Computed values

We ran r2SCAN-D4//ωB97X-D3(BJ) on the reactant complex of the gas-phase abstraction GaF3 + H → GaF2 + HF (doublet) (remark: not checked against measurements) and found that its ΔH(298 K) relative to separated reactants is -20.9 kJ mol⁻¹.
We ran PW6B95-D3(BJ)//ωB97X-D3(BJ) on the product complex for WCl5 + Si(NH2)4 → W(NH2)Cl4 + SiCl(NH2)3 in the gas phase (doublet; second reactant: a molecular model of an amino group; surface modeled: silicon nitride) (remark: not checked against measurements; strong spin-orbit coupling is left out) and found that its ΔH(298 K) relative to separated reactants is -142.8 kJ mol⁻¹.
We ran PW6B95-D3(BJ)//ωB97X-D3(BJ) on an intermediate in the gas-phase exchange of ligands between ZrF4 and Al(CH3)3 to give Zr(CH3)F3 and Al(CH3)2F (singlet state, old and new bonds both present) (remark: not checked against measurements) and found that its ΔH(298 K) relative to separated reactants is -94.3 kJ mol⁻¹.
When the exit-channel complex of the gas-phase CuCl + Si2Cl6 → Cu(SiCl3) + SiCl4 silylation (S = 0) is calculated with ωB97M-V//ωB97X-D3(BJ) (remark: not checked against measurements), the ΔH(298 K) relative to separated reactants is -94.0 kJ mol⁻¹.
When the ZrF3I···AlFI2 product complex formed by gas-phase ligand exchange between ZrF4 and AlI3 (S = 0) is calculated with PW6B95-D3(BJ)//ωB97X-D3(BJ) (remark: not checked against measurements), the ΔH(298 K) relative to separated reactants is -133.8 kJ mol⁻¹.
When the reactant complex of the gas-phase protolysis Ir(acac)3 + HCl → Ir(acac)2Cl + Hacac (singlet; Hacac: acetylacetone (enol), acac: acetylacetonate) is calculated with ωB97M-V//ωB97X-D3(BJ) (remark: not checked against measurements), the ΔH(298 K) relative to separated reactants is -33.9 kJ mol⁻¹.
When an intermediate of the gas-phase reaction HfCpCl3 + HOSiH2OSiH2OH → Hf(OSiH2OSiH2OH)Cl3 + CpH (singlet, whose only reacting bonds are the old Hf-C and the old H-O and the new Hf-O and the new H-C; path: direct proton transfer from the second OH; second reactant: a molecular model of a pair of neighbouring silanols; surface modeled: silica) is calculated with PW6B95-D3(BJ)//ωB97X-D3(BJ) (remark: not checked against measurements), the ΔH(298 K) relative to separated reactants is -74.0 kJ mol⁻¹.
We ran r2SCAN-D4//ωB97X-D3(BJ) on the product complex of the gas-phase reaction RuCp2 + Si(NH2)4 → Ru(NHSi(NH2)3)Cp + CpH (singlet; second reactant: a molecular model of an amino group; surface modeled: silicon nitride) (remark: not checked against measurements) and found that its ΔH(298 K) relative to separated reactants is 136.6 kJ mol⁻¹.